First-principles data

vdW-DF2 run on Hf(OMe)4 adsorbed on W(110), with half a layer of O in threefold hollows (2×1), coverage 0.88 per nm², intact (remark: not checked against measurements; counts from the monomer, though the vapour can be largely dimers) finished: E_ad (negative values indicate attraction to the surface) = -1.64 eV
DD-r2SCAN run on wurtzite AlN in P63mc, Zn on Al's site, in its lowest form at each charge (remark: not checked against measurements) finished: lowest eigenvalue of the elastic dipole tensor in charge state -1, with the Fermi level at the VBM (positive for lattice expansion) = -0.1 eV, intermediate principal value of the elastic dipole tensor (positive = expansive) for charge state -1, Fermi level at the VBM = 9.2 eV, maximum eigenvalue of the elastic dipole tensor P_ij for q = -1 and E_F = E_VBM (positive = expansive) = 9.2 eV
r2SCAN ΔSCF on r2SCAN+rVV10 geometries run on amorphous SiO2 surface with OH at an areal density of 4.1 nm⁻², O atom (bonded to O and Si of the surface) of adsorbed atomic O, surface coverage 0.69 nm⁻² (remark: not checked against measurements; one small patch, and a learned potential made the glass; the surface is metastable, as it has a lower form; a bond of the surface opens; less sure, as electrons probably drifted into a level that the hole pulls down) finished: oxygen 1s core-electron binding energy shift (ΔCEBE) from O bonded to 2 H in gaseous H2O = -0.56 eV, screening contribution to the O 1s binding energy shift with respect to O bound to 2 H atoms in gaseous H2O = -3.05 eV
r2SCAN meta-GGA run on amorphous indium gallium zinc oxide with an atomic ratio of In:Ga:Zn = 1:2:1, Ga atom (bonded to 4 O; to 5 O without the defect; 2.36 Å from the defect) at an O vacancy (charge +2; the missing O was bonded to 1 In, 2 Ga and 1 Zn; nearest metals Ga at 2.4 Å, Zn at 2.5 Å, In at 2.5 Å, Ga at 2.8 Å and Ga at 3.6 Å) (remark: such values missed their lab check; a learned potential made the glass) finished: ⁷¹Ga C_Q = 14.6 MHz, quadrupole asymmetry parameter η = 0.69
PBE0-D3(BJ) run on gas-phase reaction [Lu(NH2)3]2 → 2 Lu(NH2)3 (remark: not checked against measurements) finished: Δ_dissH(298 K) = 272.0 kJ/mol, reaction entropy at a temperature of 298 K and a pressure of 1 bar = 210 J/(mol K)
HISS run on diamond cubic elemental silicon, H_i defect, total magnetic moment 0 μB for q = +1 and 1 μB for q = 0 (remark: one charge is never the lowest (negative U); from an extrapolated curve; such barriers missed their lab check, and real ones can be far lower) finished: classical electron-capture energy barrier from the crossing of the configuration-coordinate curves, initial charge +1 = 0.13 eV
LAK on r2SCAN geometries run on a-InGaZnO4 (cooling rate 3 K/ps), Ga atom (bonded to 4 O; 3.55 Å from the defect) at interstitial H (charge +1; as a hydroxyl; nearest metals Zn at 2.4 Å, In at 2.6 Å, In at 2.7 Å, Zn at 2.9 Å and Zn at 3.0 Å) (remark: such values missed their lab check; a learned potential made the glass) finished: ⁷¹Ga C_Q = -17.0 MHz
transition-state theory on rev-vdW-DF2//r2SCAN+rVV10 run on a-HfO2 slab with 6.7 surface OH per nm², reaction C4H9S* + H* → BuSH at a full inhibitor layer of butanethiol (bound by BuSH + OH* → C4H9S* + H2O; 3.3 per nm²), A = 1.19 nm² per cell (remark: r2SCAN+rVV10 missed its lab check on layers' densities and losses; one patch of a glass that a learned potential made) finished: Arrhenius activation energy of the forward reaction at 250 °C = 0.77 eV, 250 °C rate constant in the forward direction, as log10(k/s⁻¹) = 5.3, lg(k_rev/s⁻¹), T = 250 °C = 12.7, E_a for desorption of the gaseous product (Arrhenius, 250 °C) = 1.25 eV, log10 k_des (k_des in s⁻¹) for the gaseous product at 250 °C = 5.7
HSE06 hybrid DFT run on •Si≡Si_2Ge defect in the near-interface region of nitrided SiO2 on Si-lattice-matched strained Si0.75Ge0.25(110), located in Si0.75Ge0.25, interface 1 at a distance of 0.7 Å (remark: one site in one model; this method failed its lab check on Si and SiC) finished: effective correlation energy U (negative for negative-U behavior), charge state 0 = 0.79 eV
ωB97M-V/C-PCM//B3LYP-D4 with no outer waters run on aqueous ligand substitution [RuF3(OH)(H2O)2] + HF → [RuF4(H2O)2] + H2O (remark: not checked against measurements, and ωB97M-V/SMD's mean absolute error on binding constants is 8.1 log units) finished: base-10 logarithm of the equilibrium constant at 25 °C = 0.3
RPBE run on (42-61) twin boundary in ruthenium with the hexagonal close-packed structure (remark: not checked against measurements) finished: work of separation per unit area = 4.30 J m⁻²
r2SCAN meta-GGA run on magnesium monoxide in #225, Pb_Mg defect finished: no. of unpaired e⁻ (charge +2) = 0.0, no. of unpaired e⁻ (charge +1) = 1, no. of unpaired e⁻ (charge 0) = 0.0, on-site magnetic moment of Pb in the +1 charge state, integrated over the PAW sphere = 0.28 Bohr magnetons
optB88-vdW//rev-vdW-DF2 run on H loss from cyclo[C(CHCH3)CHCH(O)CHCHCH]* to the surface, giving cyclo[C(CHCH2)CHCH(O)CHCHCH]* + H*, on Mo(111) (remark: the same calculation in rev-vdW-DF2 missed its lab check) finished: reaction barrier measured from the adsorbed reactant = 0.45 eV
DD-PBE0 on HSE06 geometries run on beta-Si3N4 in P63/m, Cr on Si's site, charge -2, spin 2, about Cs symmetry, nucleus: N with 2 Si at 1.65 to 1.66 Å and 1 Cr at 1.94 Å, 1.94 Å from the atom with the most spin finished: isotropic hyperfine parameter A_iso of ¹⁴N = -3.44 MHz, dipolar hyperfine coupling T of ¹⁴N (A∥ = A_iso + 2T) = 0.15 MHz, local spin population from Voronoi analysis = 0.041 electrons
RPBE//rev-vdW-DF2 run on the reaction CuI* + Zn* → ZnI* + Cu* on Cu(111) (remark: this method puts whole depositions too far uphill) finished: Δ_rE for separately adsorbed species = -0.23 eV
r2SCAN meta-GGA run on phosphorus substituted for nickel at the (011) twin boundary in MnP-structured NiSi, solute coverage of one atom per 0.66 nm² (remark: not checked against measurements) finished: effect of solute on work of separation, per solute atom, Rice-Wang (positive = cohesion-enhancing, negative = embrittling), ground-state solute site on either fracture surface = -1.97 eV, solute-induced change in work of separation, with the solute at its most stable site on either fracture surface = -0.48 J m⁻², free-surface segregation energy ΔE_seg^FS in NiSi, relative to the solute on a substitutional bulk site, for the most stable site on either fracture surface (negative = segregation favored) = -2.40 eV
r2SCAN+rVV10 run on single Zr adatom on freestanding graphene with a four-atom hole (one C and its three neighbours) passivated by one H per rim atom (6 rim atoms) (remark: this method missed its lab check) finished: E_bind at the most favourable binding site, free-atom reference, positive when bound = 3.63 eV, penetration transition-state energy vs. free atom = -3.33 eV, energy relative to bulk Zr at its deepest site = 2.33 eV, formation energy of the pass-through transition state, referenced to bulk Zr = 2.62 eV, energy at the most stable site relative to an adatom on the pristine sheet = -1.77 eV, ΔE_TS for passing through the sheet (ref. adatom on pristine sheet) = -1.47 eV
r2SCAN+rVV10 run on Si28B24N54C8H10 model of amorphous SiBCN with 8 at.% hydrogen, reaction B-C + NH3 → B-NH2 + H-C of one molecule with one B-C bond, at one 1.55 Å bond picked as typical, with the attacked B bonded to 2 N and 1 C, and the leaving C to 2 B and 2 Si at angles of 99°, 111° and 118° to the bond, before the molecule comes (remark: the glass is a bond-switching model) finished: Bader charge on the attacked B atom = 2.18 e, Bader charge of the leaving carbon = -2.74 e
scalar-relativistic r2SCAN run on neutral H atom interacting with a neutral In atom in vacuum, lowest electronic state found, unrestricted calculation finished: ⟨S²⟩(R = 0.6 Å) = 2.00, ⟨S²⟩(R = 0.7 Å) = 2.00, ⟨S²⟩(R = 0.8 Å) = 2.00, ⟨S²⟩(R = 0.9 Å) = 0.00, ⟨S²⟩(R = 1 Å) = 0.00, ⟨S²⟩(R = 1.1 Å) = 0.00
r2SCAN+rVV10 run on M-phase (P21/c) ZrO2 (111) film with 3 layers of metal ions and vacuum on both sides, pristine surface (remark: not checked against measurements) finished: tensile surface stress along the 7.33 Å in-plane lattice vector (compression negative) = 4.41 N/m, surface stress component perpendicular to the 7.33 Å axis (positive in tension) = 2.01 N/m, absolute in-plane shear surface stress parallel to the 7.33 Å cell edge = 1.24 N/m
transition-state theory on ωB97M(2)//PBE0-D3(BJ) run on gas-phase reaction Zr(MeCp)2Me(OMe) + H2O → Zr(MeCp)2Me(OH) + MeOH (remark: not checked against measurements; the saddle lies below the separated products; the barrier from the reactants' complex may be much higher) finished: log10 of the pseudo-first-order rate constant in s⁻¹ at 100 Pa of co-reactant and 200 °C = -0.4, log10 of the pseudo-first-order rate constant in s⁻¹ at 100 Pa of co-reactant and 300 °C = 0.0, log10 of the pseudo-first-order rate constant in s⁻¹ at 100 Pa of co-reactant and 400 °C = 0.2
LAK on r2SCAN geometries run on a-GaZnO (Ga:Zn = 5:1), O atom (bonded to 3 Ga; 3.42 Å from the defect) (the higher in coupling of 2 such) at an O vacancy holding one H (charge +1; as H on metal; the missing O was bonded to 2 Ga and 1 Zn; nearest metals Ga at 1.9 Å, Ga at 2.0 Å, Ga at 3.2 Å, Ga at 3.3 Å and Zn at 3.5 Å) (remark: such values missed their lab check; a learned potential made the glass) finished: C_Q (e²qQ/h) of ¹⁷O = 5.95 MHz
PBE0-D3(BJ)//ωB97X-D3(BJ) run on gaseous Ti(NEt2)2, name: bis(diethylamido)titanium (remark: the singlet is spin-contaminated, so the true gap is probably about twice this) finished: singlet–triplet splitting ΔE_ST (singlet minus triplet, no ZPE) = 0.35 eV
LC-ωPBE-D3(BJ)/SMD//B3LYP-D4 run on the aqueous cleavage of the In-O bond of In(OH)2(H2O)-OSi(OH)3 (a cluster model of a silicate of In) by F⁻, 3 further explicit waters, etchant at 1 mol/L, a path on which the metal first binds the new group (remark: this method missed its lab check; the metal has fewer neighbors than in many solids, so may react far more easily than its film; the metal may hold too few waters; ωB97M-V's barriers on metals are below measured ones; forms with a further bridge, which can be much lower, were left out) finished: activation free energy at 25 °C (largest rise from the reactants or any earlier minimum) = 31.2 kJ/mol, base-10 logarithm of the per-bond Eyring rate in s⁻¹ at 25 °C and an etchant concentration of 1 mol L⁻¹ = 7.3